Computed values

DFT-r2SCAN run on K2TiFCl4 in P4/mmm finished: absorption edge at α = 10 μm⁻¹ = 4.373 eV, 589 nm reflectivity = 7.313 %, index of refraction at 589 nm = 1.741, extinction coefficient k at 589 nm = 0.001, index of refraction at 193 nm = 1.575, extinction coefficient k at 193 nm = 0.459
DFT-HSE06 run on BaSrZrS4 in P21/m finished: calculated lowest direct band-gap energy E_dir = 3.326 eV